0.25 ML O(hcp)/Ru(0001)-(2×2), surface Ru atom (bonded to O and 9 Ru, and to O of the adsorbate; 1.1 Å below the adsorbate-free surface's top heavy atom) beside intact adsorbed 2,2,6,6-tetramethyl-3,5-heptanedione (enol), coverage 0.57 per nm²
functional: PBEsol ΔSCF on r2SCAN+rVV10 geometries
remark: its lab check passed, but had no case like this
binding energy of the Ru 3d5/2 photoemission line (zero at the Fermi level, calibrated using one measured line): 280.10 eV
Ru 3d5/2 BE shift from the substrate signal: 0.10 eV